{"compound": "H interstitial near the amorphous Al2O3/bixbyite In2O3(001) interface", "system": "0.4 Å inside a-Al2O3 from interface 2, coordinated by 1 O (q = +1) or 1 In (q = -1)", "method": "TASK", "remark": "one site in one model; shallow levels aren't counted", "most stable charge state from the valence-band maximum to the conduction-band minimum of bixbyite In2O3 [e]": 1}